Computed values

According to DFT-r2SCAN, Sn2Ba2S3O3 (Fmmm) has a volume of 19.6 Å³ per atom.

According to PET-OMat-S (machine-learned potential), Ga6PAs5 (C2) has a volume of 23.3 Å³ per atom.

At the DFT-PBEsol level, CdHgS2 (Pmc21) shows a volume of 25.0 Å³ per atom.

At the DFT-r2SCAN level, Co7Ni (Immm) shows a volume of 10.8 Å³ per atom.